formula  symmetry  case  functional  remark  result  experimental value
BST50  P4mm, No. 99  -  optB88-vdW  -  reciprocal of the direction-averaged inverse hole effective mass 1.202 m_e  -
HfZrSi₂O₈  P2, No. 3  -  DFT-r2SCAN  -  reciprocal of the direction-averaged inverse hole effective mass 1.478 m_e  -
ZrPtS₂Se₂  -  2D sheet  DFT-PBEsol  -  reciprocal of the direction-averaged inverse hole effective mass 0.733 m_e  -
RbBaI₃ (rubidium barium iodide)  Pnma, No. 62  on the lattice of RbPbI3  RPBE  doubtful  reciprocal of the direction-averaged inverse hole effective mass 1.242 m_e  -
TaNbO₅ (tantalum niobium oxide)  C2/m, No. 12  -1.2% uniaxial strain along [010]  DFT-PBEsol  -  reciprocal of the direction-averaged inverse hole effective mass 1.906 m_e; energy relative to the unstrained structure 3.311 meV/atom; uniaxial stress σ (positive in tension) -5.457 GPa  -
FeAsCl  Pmn2₁, No. 31  -  DFT (LDA)  -  reciprocal of the direction-averaged inverse hole effective mass 1.406 m_e  -
MgZn7Te8  Pm  -  DFT-PBEsol  -  reciprocal of the direction-averaged inverse hole effective mass 0.236 m_e  -
PbCdF4  P4/mmm  +3% uniaxial strain along [110]  GLLB-SC  doubtful  reciprocal of the direction-averaged inverse hole effective mass 2.493 m_e  -
SnPbO₃ (tin lead oxide)  Amm2, No. 38  -  AM05  -  reciprocal of the direction-averaged inverse hole effective mass 1.686 m_e  -
Ru2Si3  Pbcn  +5.4% shear strain between [001] and [100]  DFT-PBEsol  -  reciprocal of the direction-averaged inverse hole effective mass 0.280 m_e; energy relative to the unstrained structure 13.09 meV/atom; shearing stress 5.631 GPa  unstrained Ru2Si3 (orthorhombic, Pbcn): hole mass 7.5 m_e (Hall mobility and Seebeck)
ZnCd2WN4  Pc  +0.75% biaxial strain in the (001) plane  DFT-PBE  -  reciprocal of the direction-averaged inverse hole effective mass 1.306 m_e  -
SnSi₇C₈  R3m, No. 160  -  DFT-PBE  -  reciprocal of the direction-averaged inverse hole effective mass 0.615 m_e  -
Sr₂ZnS₃ (strontium zinc sulfide)  Pnma, No. 62  +1.2% biaxial strain in the (001) plane  DFT-PBE  -  reciprocal of the direction-averaged inverse hole effective mass 0.636 m_e; energy relative to the unstrained structure 1.641 meV/atom; mean in-plane normal stress in the tension-positive convention 0.982 GPa  -
Mo₂Se₃Te  P3m1, No. 156  +1% uniaxial strain along [11-20]  vdW-DF-C09  -  reciprocal of the direction-averaged inverse hole effective mass 1.062 m_e  -
Li₉P₂N  R-3m, No. 166  -  optB86b-vdW  -  reciprocal of the direction-averaged inverse hole effective mass 0.953 m_e  -
Bi2Te3  -  sheet, +2% uniaxial strain along a shortest lattice vector  GLLB-SC  doubtful  reciprocal of the direction-averaged inverse hole effective mass 0.352 m_e  -
Hf₂Zr₂SnS₁₀ (hafnium zirconium tin sulfide)  P-3m1, No. 164  -  DFT-PBEsol  -  reciprocal of the direction-averaged inverse hole effective mass 0.670 m_e  -
SnSiO4  I-4  -  SCAN  doubtful  reciprocal of the direction-averaged inverse hole effective mass 4.870 m_e  -
InGa3P4  R3m  +2.4% biaxial strain in the (11-20) plane, other dimensions held  DFT-PBEsol  -  reciprocal of the direction-averaged inverse hole effective mass 0.188 m_e; energy relative to the unstrained structure 13.66 meV/atom; mean in-plane normal stress in the tension-positive convention 4.184 GPa  -
YInTe₂Cl₂  -  2D sheet  revPBE  -  reciprocal of the direction-averaged inverse hole effective mass 0.749 m_e  -
GaScO₃ (gallium scandium oxide)  R3c, No. 161  -  DFT-PBEsol  doubtful  reciprocal of the direction-averaged inverse hole effective mass 1.915 m_e  -
GaAlSb₂ (gallium aluminum antimonide)  Cm, No. 8  +2.4% uniaxial strain along [100]  DFT-PBEsol  -  reciprocal of the direction-averaged inverse hole effective mass 0.088 m_e; energy relative to the unstrained structure 4.453 meV/atom; uniaxial stress σ (positive in tension) 2.090 GPa  -
Sn₃S₅Se  Cm, No. 8  +1.5% shear strain between [100] and [010]  PBE+D3(BJ)  doubtful  reciprocal of the direction-averaged inverse hole effective mass 0.816 m_e  -
MgZnSn2O6  R3  -  WC  -  reciprocal of the direction-averaged inverse hole effective mass 2.027 m_e  -
BaCl2  P-62m  -1.5% uniaxial strain along [11-20]  DFT (LDA)  -  reciprocal of the direction-averaged inverse hole effective mass 1.074 m_e  -
Ba₂SrTi₃O₉ (barium strontium titanium oxide)  Cm, No. 8  -  DFT-PBEsol  doubtful  reciprocal of the direction-averaged inverse hole effective mass 1.166 m_e  -
CdZnSe₂ (cadmium zinc selenide)  P3m1, No. 156  -  DFT-PBEsol  -  reciprocal of the direction-averaged inverse hole effective mass 0.234 m_e  -
germanium monosulfide  -  2D sheet, +1.2% biaxial strain in its plane  WC  -  reciprocal of the direction-averaged inverse hole effective mass 0.232 m_e  -
yttrium oxide  P-42₁c, No. 114  +2.4% biaxial strain in the (110) plane, other dimensions held  DFT-r2SCAN  doubtful  reciprocal of the direction-averaged inverse hole effective mass 3.475 m_e  -
bismuth selenochloride  Pnma, No. 62  -  GLLB-SC  -  reciprocal of the direction-averaged inverse hole effective mass 1.267 m_e  -
MgLu2O4  I4/mmm  -  AM05  doubtful  reciprocal of the direction-averaged inverse hole effective mass 1.302 m_e  -
Pb₂LaTaO₆ (lead lanthanum tantalum oxide)  C2/m, No. 12  -  DFT (LDA)  doubtful  reciprocal of the direction-averaged inverse hole effective mass 0.888 m_e  -